Calculated properties

CuAu-ordered Ga0.5Al0.5N, neutral Al vacancy (VAl), under aluminum-rich conditions / r2SCAN / formation energy 9.4 eV
Hf2S (P6_3/mmc), neutral S vacancy (VS), under sulfur-rich conditions / r2SCAN / formation energy 4.6 eV
Mo2TaB2 (P4/mbm), neutral Mo vacancy (VMo), under molybdenum-rich conditions / r2SCAN / formation energy 2.5 eV
Cs2LiNbS4 (P-1), neutral Li vacancy, Li-rich / r²SCAN+rVV10 / formation energy 3.8 eV
C15 ZrFe2 (Fd-3m), neutral Fe vacancy, Fe-rich / r2SCAN / formation energy 3.0 eV
MnFe3 (P63/mmc), neutral Mn vacancy, Mn-rich / r2SCAN (remark: Another defect let the crystal relax to a form that is 8 meV per atom lower, so the crystal may be unstable, though in a metal so small a gain may come from the sampling of k-points) / formation energy 1.8 eV
Bi2MnZr4 (I4/mcm), neutral Zr vacancy (VZr), under zirconium-rich conditions / r2SCAN / formation energy 2.4 eV
Cu2SrO3 (Cmmm), neutral Cu vacancy (VCu), under copper-rich conditions / r2SCAN / formation energy 2.0 eV
CaBe2Ge2-type Ir2LaSi2, neutral La vacancy (VLa), under lanthanum-rich conditions / r2SCAN / formation energy 4.6 eV
ReGd2O5 (P4/n), neutral Re vacancy (VRe), Re-rich chemical potential, lattice site 2c, frac. coords. [0.25, 0.25, 0.54] / r2SCAN / formation energy 4.6 eV
Al2CuSi2O7F2 (Pnma), neutral F vacancy (VF), under fluorine-rich conditions / r2SCAN / formation energy 4.9 eV
MnCl2·H2O (Pnma), neutral O vacancy (VO), under oxygen-rich conditions / r²SCAN+U+rVV10 / formation energy 3.7 eV
orthorhombic antiperovskite Ba3GeO, neutral O vacancy (VO), under oxygen-rich conditions / r²SCAN+rVV10 / formation energy 6.6 eV
TiSrSi2O7 (Cmcm), neutral Si vacancy (VSi), under silicon-rich conditions / r2SCAN / formation energy 12.8 eV
Pd3In7 (Im-3m), neutral In vacancy, site 12d at 0.25 0 0.5, In-rich / r2SCAN / formation energy 1.6 eV
Ti2BaO5 (Pnma), neutral Ba vacancy (VBa), under barium-rich conditions / r2SCAN / formation energy 10.4 eV
Bi2MnS4 (C2/m), neutral Mn vacancy, site 2a at 0 0 0, Mn-rich / r2SCAN / formation energy 2.8 eV
V2CaO6 (C2/m), neutral Ca vacancy (Vac_Ca), under calcium-rich conditions / r2SCAN / formation energy 11.4 eV
CdAs (Pbca), neutral Cd vacancy (VCd), under cadmium-rich conditions / r2SCAN / formation energy 1.3 eV
InSc2S (R-3m), neutral S vacancy (VS), under sulfur-rich conditions / r2SCAN / formation energy 5.0 eV
NiTi3S6 (R-3), neutral S vacancy, S-rich / r2SCAN / formation energy 2.6 eV
AlFe (P4/mmm), neutral Fe vacancy (VFe), under iron-rich conditions / r2SCAN / formation energy 0.4 eV
monoclinic MnBiO3 (C2/c), neutral O vacancy (VO), 8f site at (0.1, 0.17, 0.08), O-rich conditions / r²SCAN+U / formation energy 2.6 eV
CuMgP (Pnma), neutral Mg vacancy (VMg), under magnesium-rich conditions / r2SCAN / formation energy 1.0 eV